Simulation summary

We ran hybrid DFT (HSE06) on a Fe3Pt(100) slab (space group I4/mmm, No. 139) (7.3 Å thick film) (remark: doubtful: the run may have ended in a false, metastable or unconverged electronic or spin state) and found that its WF is 4.43 eV. When a BaIn3Bi2(110) slab (space group C2/m, No. 12) (10.6 Å thick film) is calculated with DFT (r2SCAN), the surface energy γ is 0.35 J/m2. We ran DFT (r2SCAN) on a TiSiO4(100) slab (space group P-421m, No. 113) (6.6 Å thick film) and found that its surface energy γ is 0.94 J/m2. When a Mn6Ge2P(10-10) slab (space group P-62m, No. 189) (21.9 Å thick film) is calculated with DFT-PBEsol, the WF is 4.63 eV. We ran DFT (r2SCAN) on a (110) film of Ti3WRu2 (thickness ≈ 9 Å, Pt substituted for the outermost Ru) and found that its WF is 4.55 eV. We ran DFT (r2SCAN) on the (11-20) surface of Cd4HgS2Se3 (space group R3m) (4.2 Å film) and found that its EA is 3.83 eV. We ran hybrid DFT (HSE06) on neutral antisite Ge on the Ni sublattice (5-fold site) in La2Ni3IrGe4 (space group P4mm, No. 99) (30-atom supercell, elemental reference states) (remark: doubtful: it includes the strain energy of another functional's geometry) and found that its E_f is 0.31 eV. When a Ta2WC3(110) slab (space group I4/mmm, No. 139) (8.8 Å thick film) is calculated with r²SCAN+rVV10, the average DOS within approximately ±0.2 eV of the Fermi level is 0.421 states/eV per atom. We ran DFT (r2SCAN) on a neutral Al vacancy in MgZr3Pt2PdAl2 (space group Cm) (27-atom cell) and found that its average outward relaxation of the first-neighbor shell around the defect is -0.048 angstrom and its maximum displacement of a host atom from its unrelaxed position is 0.312 angstrom. We ran PET-MAD-S 1.6 (machine-learned potential) on a TaV5W4(101) slab (space group P4/mmm, No. 123) (9.0 Å thick film) and found that its surface energy γ is 3.55 J/m2. We ran DFT-PBEsol on the (001) surface of CoNi2Al4 (space group C2/m) (12.4 Å film) and found that its average DOS within approximately ±0.2 eV of the Fermi level is 0.593 states/eV per atom. When ordered Ga0.2Al0.8P0.2Sb0.8 (space group Imm2, No. 44) is calculated with DFT (r2SCAN), the directional harmonic mean hole mass ⟨1/mh*⟩⁻¹ is 0.309 m_0. We ran hybrid DFT (HSE06) on a neutral Cu vacancy defect (site 1 of 3) in Mg4RhCu3 (space group P4/mmm, No. 123) (32-atom supercell, elemental reference states) (remark: doubtful: it includes the strain energy of another functional's geometry) and found that its E_f is 0.48 eV. We ran hybrid DFT (HSE06) on Cu substituting for Co in HfCoSi (space group P4/nmm) (1 in 8) and found that its average DOS within approximately ±0.4 eV of the Fermi level is 0.394 states/eV per atom. We ran r²SCAN-L on a neutral N vacancy defect (site 3 of 3) in Hf3Zr2C2N3 (space group I4mm, No. 107) (50-atom supercell, elemental reference states) (remark: doubtful: it includes the strain energy of another functional's geometry) and found that its E_f is 3.59 eV. When an Au2Sn3(11-20) slab (space group R-3c, No. 167) (10.9 Å thick film) is calculated with AM05, the average DOS within approximately ±0.2 eV of the Fermi level is 0.491 states/eV per atom. When a Nb-for-Zr substitution in ordered Zr0.5Ti0.5Se2 (space group P2/m, No. 10) (1/4 substitution) is calculated with vdW-DF2, the ΔE_sub is 1.90 eV. When CuGaOS (space group P21/c, No. 14) is calculated with hybrid DFT (HSE06), the volume per atom is 17.2 Å³/atom. When a (100) film of LaZnAs2 (about 8 Å thick (on the ordered crystal's own axes), with Cd for the outermost Zn) is calculated with DFT-PBEsol, the WF is 4.02 eV. When MgTi5N6 (space group C2/m) is calculated with hybrid DFT (HSE06), the theoretical energy gap is 0.00 eV. When a vanadium-for-Zn substitution (site 2 of 2) in Cd2ZnTe3 (space group P1, No. 1) (1/4 substitution) is calculated with DSH, the theoretical widest gap in the density of states around EF is 1.537 eV, the theoretical energy of the lowest unoccupied state relative to the highest occupied state is 1.537 eV, the total spin magnetic moment of the cell is 3 μB and the largest local spin magnetic moment μ_spin is 2.685 μB. We ran hybrid DFT (HSE06) on MgCd3Zn2Te4S2 (space group Cm, No. 8) and found that its volume per atom is 29.3 Å³/atom. When a Ge-for-Sn substitution (next to 2 Bi, 6 Sc and 4 Sn) in Sc2Sn3Bi (space group I41/amd, No. 141) (1/12 substitution) is calculated with r²SCAN+rVV10+SOC, the average DOS within approximately ±0.4 eV of the Fermi level is 0.419 states/eV per atom. We ran DFT (r2SCAN) on a Fe3Ni5(11-20) slab (space group R3m, No. 160) (4.9 Å thick film) and found that its WF is 4.21 eV. When a Mn3Sn2(10-11) slab (space group R-3m, No. 166) (4.5 Å thick film) is calculated with DFT (r2SCAN) (remark: not the ground state; doubtful), the surface energy γ is 0.90 J/m2. We ran PET-OMat-S (machine-learned potential) on Ba4Ca2FeRuSe12 (space group C2/m, No. 12) and found that its Debye temperature from elastic constants is 187.8 K. We ran PBEsol+DMFT on a Br-for-N substitution in δ1-MoN (with 5.56% bromine) and found that its largest screened d-shell local moment in the paramagnetic phase is 0.111 μB and its maximum short-time (τ = 0) d-shell moment is 1.732 μB. When ordered ZnZr0.5Ti1.5O5 (space group Cm, No. 8) is calculated with hybrid DFT (HSE06) (remark: doubtful), the conduction-band effective mass is 2.73 m_0. When CuCo3Al2 (space group P4/mmm, No. 123) is calculated with DFT (LDA), the total magnetic moment per atom is 0.12 μB per atom. We ran DFT-PBEsol on Ag3Cu4 (space group R-3m, No. 166) and found that its C33 is 211.6 GPa, its C44 is 34.95 GPa, its Poisson's ratio (Voigt–Reuss–Hill average) is 0.372, its longitudinal sound velocity vl (polycrystalline) is 4.399 km/s, its isotropic aggregate VS is 1.984 km/s and its Debye temperature from elastic constants is 277.6 K. We ran HISS on AuSnAs (space group C2, No. 5) (remark: doubtful) and found that its conduction-band effective mass is 0.27 m_0. We ran DFT (r2SCAN) on VGe2 (space group P6222, No. 180) and found that its formation energy per atom is -0.13 eV atom⁻¹.